Calculations on the (110) surface of Ti3Se4 (C2/m) (16.6 Å film) with r2SCAN yield a mean distance to the nearest neighbour of 2.510 Å, a distance between the film's outermost nuclei of 16.42 Å and a shortest distance between two atoms of 2.395 Å.

With HSE06, we obtain for Au on the Pt site (site 2 of 3) in orthorhombic Sc2Pt5Ge (scandium platinum germanide) (No. 55) (5% Au) a density of states within about 0.4 eV of the Fermi level of 0.331 states/eV per atom.

Calculations on tetragonal ScCo4Sb2 (scandium cobalt antimonide) (No. 136) with r2SCAN yield a volume of 16 Å³ per atom.

With r2SCAN, we obtain for a (110) slab of intermetallic Sc2HfCu (about 9 Å thick (on the ordered crystal's own axes), with Au for the outermost Cu) a work function of 3.4 eV.

Calculations on a (100)-oriented tetragonal intermetallic Ir4Ni surface (No. 87) (6.0 Å film) with r2SCAN yield a mean distance to the nearest neighbour of 2.600 Å, a distance between the film's outermost nuclei of 5.159 Å and a shortest distance between two atoms of 2.574 Å.

With PBEsol, we obtain for hexagonal Zr2Si (zirconium silicide) (No. 189) a density of states within about 0.2 eV of the Fermi level of 0.776 states/eV per atom.

With r2SCAN, we obtain for Pd6In2SnSb (Pmm2) a density of states within about 0.4 eV of the Fermi level of 0.444 states/eV per atom.

Calculations on monoclinic intermetallic V9W2 (No. 12) with PET-OMat-S (machine-learned potential) yield a volume of 14 Å³ per atom.

With rVV10, we obtain for an isolated sheet of orthorhombic BSe (No. 42) (1 layer) a formation energy of -0.1 eV per atom.

Calculations on a (110)-oriented tetragonal Pb3SeTe2 surface (No. 129) (9.6 Å film) with PBEsol yield an electron affinity of 3.8 eV.

Calculations on a (010) slab of monoclinic BaSr5O6 (barium strontium oxide) (No. 12) (16.5 Å film) with rigid-ion Morse (force field) yield a surface energy of 1.1 J/m².

Calculations on the neutral Se self-interstitial in trigonal Sn4PtSe10 (tin platinum selenide) (No. 164) (45-atom cell) with r2SCAN (remark: doubtful: the cells may differ in a second way, such as a distortion that only some of them made, so their differences needn't come from the stated change) yield a calculated gap between filled and empty levels of 0.000 eV.

With r²SCAN+rVV10, we obtain for Au on the Pt site (site 1 of 5) in tetragonal intermetallic VPt14Zn (No. 123) (1 in 28) a density of states within about 0.4 eV of the Fermi level of 0.931 states/eV per atom.

Calculations on rhombohedral ZrS2 (zirconium sulfide) (No. 166) with rVV10 yield a formation energy of -1.7 eV per atom. Measurements on ZrS2 (hexagonal, P-3m1) find a formation enthalpy of -577.4 kJ/mol, or -1.995 eV/atom (298 K).

Calculations on a neutral missing Al atom (6-fold site) in hexagonal intermetallic Sr5Al5Sn (No. 187) (44-atom cell) with r²SCAN+SOC yield a density of states within about 0.4 eV of the Fermi level of 0.329 states/eV per atom.

Calculations on Sb substituting for Hf in a sheet of HfZr2S6 (1 in 4) with r2SCAN yield an electron affinity of 6.2 eV.

With HSE03, we obtain for the (11-20) surface of NiGeO3 (R-3) (9.9 Å film) an ionization potential of 7.9 eV.

Calculations on a neutral missing S atom (next to 5 Sn and 1 Sr) in orthorhombic SrSnS2 (strontium tin sulfide) (No. 31) (32-atom cell) with HSE06 yield a mean outward shift of the defect site's first shell of neighbours of -0.114 Å and a largest shift of a host atom of 0.332 Å.

Calculations on monoclinic intermetallic CaMg5Sn6 (No. 12) with HSE06 yield a density of states within about 0.4 eV of the Fermi level of 0.368 states/eV per atom.

With r²SCAN+D4, we obtain for an isolated sheet of orthorhombic LaAt3 (No. 63) (1 layer) a mean electron effective mass of 1.66 electron masses.

With AM05, we obtain for S on the Cl site in tetragonal Cs2AgAuCl2Br4 (No. 139) (1 in 8) (remark: doubtful: it includes the strain energy of another functional's geometry) a substitution energy of 2.5 eV.

Calculations on a (001) slab of monoclinic Sc6AlN7 (scandium aluminum nitride) (No. 12) (13.8 Å film) with PBEsol yield a calculated smallest direct gap of 0.618 eV.

With r²SCAN+rVV10, we obtain for an isolated sheet of monoclinic PbGe2Br6 (No. 12) (2 layers) a mean distance to the nearest neighbour of 2.824 Å, a height between the outermost atoms of 9.924 Å and a mean spacing of the layers of 6.413 Å.

Calculations on a neutral missing vanadium atom (14-fold site) in trigonal V6Ge2P (No. 157) (27-atom cell, from the pure elements) with OFR2 (remark: doubtful: it includes the strain energy of another functional's geometry) yield a formation energy of 1.2 eV.